First-principles data

Compound & Symmetry & Functional & Hyperbolic bandwidth [eV] & Mean imaginary dielectric constant ε₂ due to interband transitions at wavelengths of 800 to 2500 nm \\
\hline
Ba$_{2}$Pt$_{4}$Sn$_{3}$Ge & P$\bar{4}$m2, No. 115 & r²SCAN & 0.00 & 38 \\